Computed values

Calculations on one helium atom introduced into the amorphous TaN structure (in one cell, at the highest saddle of the easiest endless path, with nearby atoms Ta 1.91, N 2.08, Ta 2.27 Å away, without zero-point energy) with DFT-r2SCAN (remark: not checked against measurements; one hop may have a higher saddle; an unconverged hop may be higher; for H in metallic glasses such barriers are mostly above the measured ones; a learned potential made the glass) yield an activation energy of permeation per atom, from He gas of 3.57 eV and an Ea for diffusion of 2.90 eV. With PBEsol on rescaled r²SCAN geometries, we obtain for an extra N atom in amorphous Al60Ti40 (in one cell, at the highest saddle of the easiest endless path, with nearby atoms Al 1.86, Al 1.92, Ti 1.97, Ti 2.00, Ti 2.49 Å away, without zero-point energy) (remark: not checked against measurements; for H in metallic glasses such barriers are mostly above the measured ones; a learned potential made the glass) an activation energy Qp for permeation from gaseous N2 on a per-atom basis of -1.11 eV and an Ea for diffusion of 2.08 eV.